- titanium diselenide (TiSe2) in Fd-3m: GFN1-xTB (tight binding) lowest optical phonon at the zone centre (negative if imaginary) 60.64 cm⁻¹